crystal; system; functional; (+2/+1) double donor level above the valence band [eV]; (+2/+1) double donor level below the conduction band [eV]; (+1/0) donor level above the valence band [eV]; (+1/0) donor level below the conduction band [eV]
c-BAs; phosphorus-for-boron substitution (P_B); HSE; 0.94; 0.89; 1.35; 0.48